Within r²SCAN+U, Mg1 Ni1 O2 [P4/mmm] (remark: without LO-TO splitting) is found to have a highest Γ-point phonon frequency of 523 cm-1.
In the lab, O1 Zn1 (wurtzite, P63mc) shows an electronic permittivity of 3.75. In the lab, O1 Zn1 (zincite, P63mc) shows a refractive index of 2 and a size of the birefringence of 0.016 (at 589 nm, natural crystal, 99.63% O1 Zn1). O1 Zn1 [P6₃mc] was studied in HSE06, where its ion-clamped dielectric constant equals 3.78, its refractive index n equals 1.94, its Δn equals 0.004, its below-gap reflectance equals 0.103 and its electronic contribution to the polarizability equals 2.71 Å³ per formula unit.
Within HSE06, Ba1 Cu1 O6 Se2 [C2/c] is found to have an ion-clamped dielectric constant of 3.15, a refractive index n of 1.77, a Δn of 0.209, a below-gap reflectance of 0.078 and an electronic contribution to the polarizability of 16.6 Å³ per formula unit.
Holes in HgP2 [Pna21] was studied in HSE06 with spin–orbit coupling, where its Seebeck coefficient S at T = 600 K and doping concentration 1e+18 cm⁻³ equals 655 μV K⁻¹, its Seebeck coefficient S at T = 600 K and doping concentration 1e+19 cm⁻³ equals 458 μV K⁻¹, its Seebeck coefficient S at T = 600 K and doping concentration 1e+20 cm⁻³ equals 270 μV K⁻¹ and its Seebeck coefficient S at T = 600 K and doping concentration 1e+21 cm⁻³ equals 124 μV K⁻¹.